First-principles data

crystal & space group & system & method & remark & result \\
\hline
InAl3As4 & R3m & neutral In vacancy, 32-atom cell & GGA-PBE & - & avg. 1NN radial relaxation around the defect (+ outward, − inward) -0.275 Å; largest host-atom relaxation distance 0.402 Å \\
N5 Sc4 Y1 & C2/m, no. 12 & (100) surface, 18.6 Å thick & GGA-PBE & - & calculated smallest direct gap 0.288 eV \\
Al1 B2 Ba1 O7 Sc1 & R3, no. 146 & - & HSE & doubtful: it includes the strain energy of another functional's geometry & mixing energy relative to BaAl2B2O7 and BaSc2B2O7 in the R32 structure 4.748 meV/atom \\
Br1 Ge1 I1 & P3m1, no. 156 & - & DFT-LDA & - & volume 30.3 Å³ per atom \\
C2 Hf3 N1 & Immm, no. 71 & (001) surface, 14.5 Å thick & GGA-PBEsol & - & surface energy per unit area 4.30 J/m² \\
ordered W0.5Mo0.5N & Imm2, no. 44 & (100) surface, 8.6 Å thick & r2SCAN+rVV10 & - & average DOS within approximately ±0.2 eV of the Fermi level 0.513 states/eV per atom \\
wurtzite boron nitride & - & (11-20) surface, 6.4 Å thick & GGA-PBE & - & ionization potential (IP) 6.36 eV \\
β-indium(II) selenide & - & two-dimensional crystal, N = 3 layers & PBE+D3(BJ) & - & ionization potential (IP) 5.51 eV \\
Cr1 Ge1 Te3 & - & Ge-site Sb (SbGe) in a sheet, sublattice concentration 1/6 & GGA-PBE & doubtful & ionization potential (IP) 4.91 eV \\
Pd2 Pt2 S1 Te7 & Cm, no. 8 & pair in the close arrangement & GGA-PBEsol & - & average DOS within approximately ±0.4 eV of the Fermi level 0.438 states/eV per atom; energy of the pair relative to the two isolated defects -0.091 eV \\
Ga1 In1 O6 Sc2 & Cm, no. 8 & - & GGA-PBEsol & doubtful: it includes the strain energy of another functional's geometry & heat of formation -2.62 eV/atom \\
CuCrSe2 (copper chromium diselenide) & R3m, no. 160 & (11-20) surface, 5.5 Å thick & DFT-LDA & - & net spin moment 0.75 μB/atom \\
O4 Ta1 Ti1 & I41md, no. 109 & (110) surface, 7.1 Å thick & MACE-MPA-0 (machine-learned potential) & - & surface energy per unit area 0.76 J/m² \\
TiSe2 (titanium(IV) selenide) & - & Ti-site Sb (SbTi) in a sheet, doped with 25% antimony, biaxially strained in-plane by +3% & GGA-PBE & - & average DOS within approximately ±0.4 eV of the Fermi level 0.363 states/eV per atom \\
bcc vanadium metal & - & (110) surface, 4.2 Å thick & vdW-DF-C09 & - & average DOS within approximately ±0.2 eV of the Fermi level 1.768 states/eV per atom \\
Mg2Zn4S3Te3 & Cm & - & GGA-PBEsol & - & calculated smallest direct gap 0.677 eV \\
sanmartinite (zinc tungsten oxide) & - & (001) surface, 10.0 Å thick & GGA-PBE & - & mean nearest-neighbour (NN) spacing 1.841 Å; slab thickness d between the centres of the outermost atoms 9.599 Å; shortest interatomic distance 1.794 Å \\
NbSe2 (niobium(IV) selenide) & P63/mmc, no. 194 & - & PBE+D3(BJ) & - & average DOS within approximately ±0.2 eV of the Fermi level 0.856 states/eV per atom \\
Ag2 Al1 Cl8 In1 & P-1, no. 2 & - & HSE06@PBE & - & calculated band gap 3.44 eV \\
ScInN2 & P4/mmm & (110) surface, 11.3 Å film & GGA-PBE & - & E_vac − E_CBM 3.50 eV \\
Ba4 Cd1 Hg1 Sn2 & R-3m, no. 166 & (10-10) surface, 8.7 Å thick & r2SCAN+rVV10 & - & surface energy per unit area 0.69 J/m² \\
C3 Hf2 Zr2 & R3m, no. 160 & neutral C vacancy defect (VC) (site 2 of 3), relative to the pure elements, supercell of 28 atoms & WC & doubtful: it includes the strain energy of another functional's geometry & formation enthalpy 2.14 eV \\
trirutile iron(III) tellurate & - & (001) surface, 4.5 Å thick & GGA-PBE & not the ground state & average DOS within approximately ±0.2 eV of the Fermi level 0.324 states/eV per atom; spin polarization near E_F 33.64 %; highest spin magnetic moment among all atomic sites 2.955 μ_B \\
t-zirconium(IV) oxide & - & (100) surface, 5.4 Å thick & revTPSS & - & ionization potential (IP) 4.70 eV \\
Si4C & I-4m2 & (100) surface, 5.3 Å film & GGA-PBEsol & doubtful: the cells may differ in a second way, such as a distortion that only some of them made, so their differences needn't come from the stated change & WF 5.09 eV \\
N5 Ta4 & I4/m, no. 87 & neutral N vacancy defect (VN) (5-fold site), supercell size: 36 atoms, chemical potential limit: Ta-rich & DFT-LDA & doubtful: it includes the strain energy of another functional's geometry & formation enthalpy 0.84 eV \\
Cd1 O2 Pb1 & P4mm, no. 99 & two-dimensional crystal, N = 2 layers & rev-vdW-DF2 & - & mean nearest-neighbour (NN) spacing 2.255 Å; thickness between the outermost atoms 5.840 Å; average spacing between neighboring layers 4.082 Å \\
Br1 Cd2 Cl1 H2 O2 & P3m1, no. 156 & (11-20) surface, 5.5 Å thick & GGA-PBEsol & - & slab thickness d between the centres of the outermost atoms 6.048 Å; shortest interatomic distance 0.975 Å \\
Ge3 N8 Si1 Sn2 & Pm, no. 6 & - & GGA-PBEsol & doubtful & orientationally averaged effective hole mass (harmonic average) 3.733 m_e \\
Mo1 N2 V1 & P-6m2, no. 187 & (11-20) surface, 4.2 Å thick & DFT-LDA & - & average DOS within approximately ±0.2 eV of the Fermi level 0.905 states/eV per atom \\
Al1 As2 Ga1 In2 P2 & Fmm2, no. 42 & - & r²SCAN & - & VRH shear modulus G 39.37 GPa; E_Hill 99.81 GPa; mixing energy relative to InGaPAs and InAlPAs in the Pmm2 structure 1.069 meV/atom; ν (Hill average) 0.268; theoretical Vickers hardness (H_v, empirical model) 5.945 GPa; longitudinal wave velocity of the polycrystalline aggregate 5.180 km s⁻¹ \\
Co1 Cu1 Ni1 & - & (100) thin film, t_film ≈ 12 Å, surface ∥ parent {0001}_hex & RPBE & - & average DOS within approximately ±0.2 eV of the Fermi level 1.014 states/eV per atom; spin polarization near E_F -65.28 %; highest spin magnetic moment among all atomic sites 1.767 μ_B \\